Relaxed structures from a DFT study of an O vacancy near the interface of orthorhombic Hf0.5Zr0.5O2(100) on amorphous Al2O3

They can include metastable forms and reference structures, such as a clean host or a free molecule. Learned potentials proposed many of the starting structures, and made any amorphous part.

A periodic cell (Al108Hf50O361Zr50, charge +2), relaxed in HSE06:
569
Lattice="11.3553 11.343 0 -11.2586 11.343 0 0 0 24.4208" pbc="T T T"
O 7.243 15.287 0.041
O -7.672 8.147 0.107
O 3.61 8.149 0.122
O -3.745 8.644 0.099
O 7.483 8.698 0.117
O -6.871 10.816 0.118
O 4.484 10.776 0.095
O 6.316 12.917 0.109
O -5.073 12.951 0.1
O -4.163 15.313 0.06
O -2.668 6.056 0.187
O 1.425 14.727 0.157
O -6.577 15.826 0.233
O 4.803 15.812 0.236
O -2.648 17.468 0.157
O 1.457 3.333 0.301
O -1.25 10.106 0.389
O -1.175 21.377 0.382
O -0.214 6.563 0.504
O -9.542 10.878 0.5
O 1.81 10.989 0.519
O -2.29 13.53 0.496
O -0.124 17.754 0.503
O -2.197 2.218 0.551
Zr 6.434 11.05 0.915
Zr -4.901 11.121 0.93
Zr 4.209 17.692 1.05
Zr 4.125 6.339 1.067
Zr -9.321 12.794 1.079
Zr 1.958 12.977 1.126
Zr -2.391 15.603 1.136
Zr -2.393 4.221 1.195
Zr -0.133 19.6 1.196
Hf 0.941 5.135 1.289
Zr -0.224 8.418 1.285
Hf 3.238 9.71 1.445
Hf 1.136 16.38 1.415
Hf -3.747 7.19 1.5
Hf -8.039 9.671 1.455
Hf 9.966 11.925 1.529
Hf -1.401 11.981 1.546
Hf -5.725 14.399 1.476
Hf 5.595 14.351 1.466
Hf -3.701 18.572 1.509
O 3.829 13.174 1.789
O 8.178 10.941 1.93
O -7.55 13.287 1.864
O -3.167 10.972 1.963
O 1.541 8.641 2.093
O -0.612 15.378 2.068
O 1.593 19.932 2.07
O -0.495 3.99 2.248
O -5.368 6.163 2.243
O 5.937 6.199 2.236
O -1.89 7.935 2.423
O -1.786 19.303 2.409
O 0.469 1.361 2.53
O 2.625 5.316 2.506
O 5.065 10.136 2.452
O -6.225 10.22 2.465
O 0.456 12.48 2.489
O 2.86 16.973 2.521
O 7.361 14.73 2.571
O -3.94 14.767 2.569
O 3.804 7.863 2.742
O -7.444 7.994 2.733
O 6.082 12.516 2.711
O -5.234 12.582 2.698
O -2.919 5.644 2.797
O 1.676 14.74 2.787
O -2.869 17.034 2.785
O -0.748 10.259 2.857
O -0.664 21.725 2.88
O 0.338 6.506 3.044
O -8.67 11.007 3.031
O -4.214 8.544 3.096
O 7.119 8.553 3.119
O 2.645 10.952 3.102
O 0.436 17.759 3.079
O 9.353 13.042 3.17
O -1.864 13.113 3.22
O -6.335 15.334 3.234
O 4.947 15.272 3.219
Zr -2.538 9.673 3.697
Zr 8.819 9.673 3.703
Zr -6.908 11.979 3.72
Zr 4.363 11.953 3.724
Zr 2.039 7.436 3.815
Zr -0.113 14.242 3.779
Zr 2.168 18.757 3.789
Zr -4.723 5.125 3.874
Zr -4.627 16.493 3.863
Zr -0.523 2.78 4.002
Hf -1.441 6.436 4.076
Hf -5.975 8.647 4.093
Hf 5.316 8.621 4.073
Hf -10.45 10.883 4.115
Hf 0.795 10.922 4.099
Hf -3.702 13.204 4.081
Hf 7.527 13.166 4.081
Hf 3.133 15.422 4.116
Hf -1.358 17.723 4.077
Hf 3.181 4.107 4.22
O -3.588 11.134 4.624
O 7.762 11.129 4.647
O -8.105 13.412 4.57
O 3.255 13.365 4.629
O 1.04 20.222 4.649
O -1.344 4.445 4.703
O -5.858 6.614 4.701
O 5.452 6.6 4.714
O 0.971 8.894 4.664
O -1.231 15.696 4.666
O 2.451 5.85 5.13
O -2.09 8.141 5.097
O -6.609 10.398 5.099
O 4.705 10.386 5.098
O 0.204 12.645 5.126
O 2.476 17.168 5.12
O -2.026 19.458 5.079
O 0.19 1.233 5.159
O -4.32 14.898 5.195
O 7.011 14.867 5.204
O 1.288 3.573 5.262
O -3.24 5.872 5.383
O -7.736 8.125 5.385
O 3.568 8.142 5.388
O -0.912 10.394 5.439
O 5.878 12.631 5.396
O -5.461 12.656 5.364
O 1.384 14.895 5.41
O -3.139 17.186 5.377
O -0.855 21.704 5.448
O 9.126 13.481 5.671
O -0.13 6.622 5.766
O -4.679 8.876 5.796
O 6.622 8.853 5.787
O -9.146 11.12 5.805
O 2.11 11.114 5.813
O -2.417 13.388 5.822
O 4.417 15.648 5.835
O -0.101 17.934 5.796
O -6.906 15.652 5.851
Zr -2.58 4.146 6.439
Zr 4.238 6.418 6.434
Zr -0.302 8.663 6.421
Zr -4.795 10.912 6.391
Zr 6.506 10.874 6.403
Zr 2.002 13.139 6.415
Zr -9.298 13.151 6.391
Zr -2.497 15.439 6.419
Zr 4.284 17.71 6.415
Zr -0.241 19.973 6.415
Hf 0.965 5.164 6.699
Hf -3.552 7.449 6.73
Hf 3.254 9.716 6.743
Hf -1.28 11.975 6.732
Hf 10.046 11.951 6.737
Hf 1.023 16.491 6.729
Hf -3.485 18.774 6.716
Hf -8.032 9.699 6.751
Hf -5.731 14.215 6.77
Hf 5.535 14.218 6.767
O -0.713 4.021 7.279
O -5.226 6.28 7.266
O 6.091 6.283 7.26
O 1.534 8.619 7.304
O -2.995 10.839 7.31
O 8.317 10.872 7.31
O -7.474 13.079 7.276
O 3.831 13.078 7.31
O -0.67 15.344 7.304
O 1.588 19.966 7.307
O 0.473 1.121 7.714
O 2.735 5.682 7.693
O 0.509 12.467 7.727
O 2.786 17.022 7.705
O -1.775 7.962 7.761
O -6.249 10.22 7.787
O 5.044 10.215 7.79
O -3.976 14.767 7.767
O 7.319 14.752 7.754
O -1.726 19.312 7.758
O 1.623 3.405 7.994
O -2.857 5.687 7.99
O -7.404 7.968 8.009
O 3.9 7.969 8.003
O -0.666 10.22 8.039
O -5.115 12.515 8.035
O -2.801 17.033 7.986
O -0.616 21.567 8.043
O 6.186 12.503 8.056
O 1.663 14.748 8.063
O 0.388 6.309 8.42
O 7.176 8.555 8.434
O 9.455 13.145 8.439
O 0.439 17.659 8.44
O -4.133 8.538 8.454
O -8.604 10.826 8.491
O 2.693 10.831 8.494
O -1.845 13.126 8.481
O -6.345 15.341 8.476
O 4.958 15.339 8.491
Zr -0.187 2.876 9.029
Zr -4.677 5.166 9.027
Zr 2.124 7.392 9.01
Zr -4.614 16.512 9.02
Zr 2.181 18.731 9.016
Zr -2.457 9.722 9.096
Zr 8.853 9.72 9.096
Zr -6.864 11.928 9.053
Zr 4.442 11.928 9.064
Zr -0.14 14.213 9.059
Hf -10.464 10.812 9.305
Hf 0.833 10.821 9.305
Hf 3.111 4.012 9.354
Hf -1.406 6.397 9.361
Hf -5.913 8.58 9.419
Hf 5.399 8.583 9.414
Hf -3.637 13.199 9.435
Hf 7.667 13.194 9.428
Hf 3.159 15.347 9.384
Hf -1.358 17.739 9.361
O -5.913 6.542 9.837
O 5.395 6.546 9.825
O 0.944 8.815 9.922
O -8.053 13.322 9.922
O 1.001 20.158 9.928
O -1.221 4.369 9.98
O -3.583 11.179 9.98
O 7.736 11.178 9.984
O 3.26 13.317 9.953
O -1.17 15.719 9.998
O 2.466 5.74 10.224
O 2.514 17.083 10.24
O 0.215 1.205 10.268
O 0.262 12.545 10.295
O -4.215 14.945 10.34
O 7.093 14.939 10.339
O -1.995 8.123 10.416
O -1.945 19.469 10.413
O -3.222 5.888 10.547
O -6.553 10.341 10.502
O 4.756 10.338 10.506
O -3.177 17.237 10.544
O -0.988 10.441 10.637
O 10.327 10.441 10.64
O 1.317 3.492 10.687
O -7.764 8.065 10.669
O 3.538 8.066 10.659
O -5.513 12.698 10.721
O 5.803 12.694 10.733
O 1.37 14.829 10.73
O -4.512 8.903 11.006
O 6.801 8.906 10.996
O -0.17 6.614 11.164
O -9.185 10.937 11.187
O 2.12 10.93 11.19
O -2.355 13.373 11.161
O 8.957 13.368 11.152
O -6.891 15.581 11.217
O 4.425 15.583 11.232
O -0.123 17.962 11.175
Zr -9.387 12.912 11.516
Zr 1.924 12.903 11.54
Zr 4.107 6.283 11.634
Zr 4.156 17.624 11.647
Zr -2.677 4.162 11.657
Zr -0.24 8.764 11.656
Zr -4.792 10.864 11.71
Zr 6.518 10.866 11.716
Zr -2.632 15.51 11.66
Zr -0.188 20.105 11.66
Hf 0.805 5.053 11.884
Hf 0.85 16.402 11.9
Hf -3.425 7.419 11.97
Hf -3.378 18.767 11.965
Hf -7.916 9.543 12.125
Hf 3.392 9.539 12.121
Hf -1.253 11.959 12.19
Hf 10.053 11.954 12.188
Hf -5.944 14.077 12.237
Hf 5.373 14.077 12.245
O -5.397 6.844 12.342
O 5.905 6.853 12.332
O -0.852 4.127 12.647
O 2.355 5.938 12.718
O -2.866 10.688 12.716
O 8.442 10.683 12.718
O -0.807 15.474 12.657
O 2.408 17.274 12.735
O 1.507 8.542 12.789
O -7.859 13.324 12.761
O 3.461 13.325 12.771
O 1.561 19.885 12.79
O 0.385 1.651 12.911
O 0.431 12.991 12.931
O -4.162 14.725 12.958
O 7.158 14.725 12.968
O -2.988 5.707 13.102
O -1.623 8.089 13.128
O -0.184 10.36 13.114
O -2.949 17.054 13.094
O -1.578 19.432 13.127
O -0.133 21.703 13.117
O -6.101 9.795 13.173
O 5.208 9.795 13.171
O -5.16 12.256 13.218
O 6.157 12.257 13.229
O -7.486 7.707 13.435
O 3.816 7.709 13.425
O -3.913 8.263 13.829
O 7.39 8.256 13.833
O -1.875 1.977 13.903
Al -0.336 2.987 13.942
O 1.362 3.884 13.893
Al -5.672 7.802 13.893
Al 5.625 7.804 13.89
O -8.433 10.44 13.909
O 2.875 10.442 13.904
O -1.837 13.323 13.901
Al -0.297 14.331 13.947
O 1.413 15.219 13.915
Al 2.11 7.162 14.049
Al -2.631 9.513 14.087
Al 8.673 9.508 14.091
O -6.856 15.135 14.138
O 4.464 15.146 14.136
Al 2.163 18.508 14.054
Al 2.873 2.901 14.193
Al 1.204 9.917 14.201
Al 2.937 14.251 14.198
Al 1.251 21.263 14.209
Al -3.35 14.071 14.361
Al 7.974 14.074 14.371
O 0.315 6.376 14.469
O 0.365 17.72 14.464
Al -1.121 7.364 14.743
Al -3.584 17.094 14.743
Al -1.076 18.702 14.74
Al -3.612 5.738 14.756
O -5.366 6.081 14.796
O 5.92 6.083 14.783
Al -4.861 11.67 14.848
Al 6.455 11.679 14.86
Al -7.096 9.939 15.021
Al 4.214 9.952 15.017
Al 4.469 5.171 15.201
Al 4.532 16.519 15.204
O 2.754 5.814 15.347
O 1.59 8.428 15.29
O -3.526 10.552 15.272
O 7.782 10.551 15.274
O 1.636 19.769 15.292
O -3.198 4.137 15.433
Al 0.969 4.967 15.405
O -1.266 9.062 15.401
O -3.178 15.49 15.405
Al 1.012 16.31 15.403
O 2.812 17.157 15.359
O -1.219 20.398 15.399
O -6.027 8.524 15.49
O 5.271 8.53 15.488
O -4.264 13.153 15.498
O 7.059 13.161 15.512
O -0.494 3.865 15.588
O 0.783 10.977 15.643
O 2.405 13.444 15.561
O -8.963 13.464 15.558
O -0.461 15.225 15.581
O -2.379 6.609 15.735
O -10.532 10.978 15.651
O -2.335 17.942 15.729
O -6.248 11.317 15.808
O 5.067 11.323 15.814
O -8.067 9.924 16.539
O 3.241 9.937 16.535
Al 1.729 12.236 16.513
Al -9.628 12.261 16.53
Al -0.283 9.965 16.593
Al -1.901 15.348 16.642
Al -0.246 21.308 16.596
Al -1.917 3.97 16.677
O 4.44 4.891 16.954
Al -5.173 8.145 16.996
Al 6.118 8.149 16.996
Al 2.214 8.637 16.953
Al -3.087 10.304 16.966
Al 8.211 10.301 16.971
O 4.505 16.233 16.955
Al 2.255 19.974 16.956
O 1.167 5.232 17.229
Al -3.93 13.334 17.193
Al 7.388 13.336 17.209
O 1.214 16.566 17.22
O -2.219 2.321 17.325
O -3.44 8.628 17.333
O 7.854 8.624 17.327
O -2.178 13.682 17.251
O -4.644 6.455 17.436
O -1.483 10.91 17.449
O -4.617 17.803 17.419
Al 2.92 5.656 17.494
O 9.812 10.891 17.457
Al -6.975 11.002 17.492
Al 4.349 10.998 17.503
Al 2.97 16.992 17.472
Al -2.735 6.876 17.67
O 0.537 12.731 17.747
Al -2.711 18.22 17.669
O 0.452 1.373 17.793
O 3.094 7.379 17.775
O 0.721 9.166 17.815
O -3.935 11.644 17.768
O 7.348 11.64 17.763
O 3.127 18.711 17.779
O 0.758 20.498 17.813
O -5.96 9.409 17.922
O 5.35 9.422 17.93
O -8.478 11.984 17.857
O 2.847 11.972 17.87
O -4.813 14.567 17.901
O 6.499 14.557 17.942
Al -5.321 16.202 17.907
Al 5.993 16.2 17.92
O -2.294 5.076 17.998
O -2.298 16.417 17.984
Al -1.132 12.567 18.156
O -0.974 7.154 18.268
Al 10.144 12.519 18.279
O -0.936 18.472 18.262
Al 0.214 5.852 18.604
Al 0.261 17.175 18.596
O -6.198 11.641 18.988
O 5.115 11.639 19.022
Al -9.613 12.429 19.193
Al 1.687 12.41 19.18
O 3.104 5.342 19.317
Al 0.047 8.337 19.314
O 3.144 16.668 19.297
Al 0.08 19.659 19.297
O 1.219 7.001 19.491
Al -4.377 11.433 19.471
Al 6.944 11.459 19.476
O 1.249 18.322 19.498
Al -6.324 9.197 19.598
Al 5.005 9.225 19.615
O -3.316 6.795 19.743
O -5.404 16.283 19.675
O 5.902 16.284 19.685
O -3.291 18.146 19.719
O -1.093 2.124 19.834
O 1.678 2.838 19.783
O -0.447 4.743 19.806
Al 3.06 7.249 19.756
O -8.097 9.178 19.836
O 3.227 9.204 19.846
O -1.099 13.403 19.757
O 1.706 14.162 19.76
O -0.427 16.038 19.752
Al 3.094 18.564 19.753
O -6.324 7.464 19.879
O 4.993 7.486 19.871
Al -2.234 16.46 19.939
Al -2.261 5.134 19.971
O -10.772 11.181 20.004
O 0.522 11.171 19.987
O 8.853 11.536 19.995
O -2.551 11.472 20.108
O -1.439 20.233 20.135
O -1.47 8.892 20.154
Al 3.086 15.205 20.244
O -3.19 3.699 20.327
Al 3.052 3.88 20.266
Al 6.299 6.457 20.346
O -4.925 9.998 20.349
O -6.817 14.174 20.341
O 4.492 14.165 20.331
O -3.147 15.019 20.317
Al -4.998 6.456 20.353
O 6.428 10.018 20.363
Al -6.801 12.418 20.435
O -4.487 12.966 20.363
O 6.875 12.962 20.413
Al 0.097 14.505 20.394
Al 0.099 3.215 20.46
O -8.481 11.867 20.515
O 2.798 11.876 20.526
Al 4.472 12.413 20.453
Al -4.994 14.719 20.466
Al 6.319 14.713 20.455
Al -2.693 13.282 20.643
Al -9.254 10.223 20.739
Al -1.078 10.59 20.665
Al 10.252 10.571 20.657
Al 8.663 13.33 20.67
Al 2.051 10.228 20.755
O 0.83 8.93 20.99
O 0.858 20.273 20.965
Al -2.367 19.023 21.131
Al -2.402 7.691 21.157
O -1.943 17.319 21.546
O -1.999 5.973 21.604
O 3.046 7.174 21.801
O 3.074 18.492 21.809
O 2.548 15.61 21.938
O 2.524 4.295 21.974
O -3.575 8.728 22.034
O -6.243 11.627 21.96
O 5.037 11.637 21.975
O -4.875 6.262 22.094
O 7.738 8.687 22.051
Al -4.975 10.271 22.097
Al 6.307 10.297 22.107
O 0.226 14.084 22.113
O -4.848 17.599 22.087
O 0.242 2.802 22.187
O -5.047 14.875 22.287
O 6.267 14.874 22.285
Al 0.257 8.133 22.43
O -8.526 10.069 22.414
O 2.774 10.081 22.433
O 10.26 10.536 22.41
O -1.019 10.561 22.421
O -2.556 13.396 22.416
O 0.511 17.654 22.44
Al 0.315 19.406 22.379
O 0.462 6.374 22.457
O 8.815 13.457 22.453
Al 2.123 5.92 22.622
O -6.013 8.89 22.587
O 5.29 8.896 22.564
Al 2.175 17.215 22.647
Al -7.717 8.525 22.794
Al 3.593 8.542 22.81
O -1.46 7.99 22.892
Al 1.806 14.299 22.902
O -1.395 19.298 22.892
Al 1.821 3 22.997
Al -4.71 7.781 23.122
Al 6.569 7.773 23.118
Al -7.611 11.459 23.063
Al 3.672 11.472 23.11
Al -1.249 6.031 23.311
Al -1.215 17.326 23.269
Al -2.469 9.579 23.408
Al 8.837 9.554 23.393
O -3.908 10.851 23.421
O 7.428 10.86 23.379
O -8.542 12.902 23.39
O 2.757 12.93 23.392
Al -1.102 13.806 23.415
Al 7.308 13.844 23.354
Al -3.998 13.854 23.388
Al -5.221 16.329 23.407
Al 6.15 16.326 23.419
Al -1.073 2.488 23.472
Al 0.229 10.694 23.816
O -1.256 15.56 23.768
O 0.852 20.22 23.807
Al 0.268 21.953 23.785
O -1.087 4.265 23.928
O 0.78 8.954 23.865
O -0.137 1.038 24.22
O -0.129 12.446 24.237
O 5.867 6.678 24.336
O 2.396 5.842 24.357
O -5.362 6.674 24.352
O 2.492 17.144 24.377
